Computed values

Within PBE0-D3(BJ)//ωB97X-D3(BJ), the gas-phase dissociative ionization e⁻ + SnH3(NMe2) → SnH2(NMe2)⁺ + H + 2 e⁻ (remark: not checked against measurements) is found to have a thermodynamic threshold energy at 0 K of 9.50 eV. Within CCSD(T)//ωB97X-D3(BJ), the gas-phase ion-pair formation e⁻ + SnMe(SiH3) → SnMe⁺ + SiH3⁻ + e⁻ (remark: not checked against measurements) is found to have a thermodynamic threshold energy at 0 K of 7.58 eV. Within PBE0-D3(BJ)//ωB97X-D3(BJ), the gas-phase ion-pair formation e⁻ + CuCl(vtms) → Cu(vtms)⁺ (rearranged) + Cl⁻ + e⁻ (vtms: vinyltrimethylsilane) (remark: not checked against measurements) is found to have a thermodynamic threshold energy at 0 K of 6.99 eV. Within r²SCAN-D4//ωB97X-D3(BJ), the gas-phase dissociative electron attachment e⁻ + AlMe(PH3) → Al(PH3)⁻ + CH3 (remark: not checked against measurements) is found to have a thermodynamic threshold energy at 0 K of 1.81 eV.